a Ge dangling bond with three Ge back-bonds in the near-interface region of Ge(110) covered by GeO₂ (Ge side, 0.9 Å from interface 1, Fermi level at the top of the Ge valence band, w.r.t. H₂ molecules) was studied in HISS (remark: one site in one model; not checked against measurements), where its formation energy in charge state +1, referenced to the H-passivated site equals 1.07 eV, its formation energy in charge state 0, referenced to the H-passivated site equals 0.93 eV and its formation energy in charge state -1, referenced to the H-passivated site equals 1.32 eV.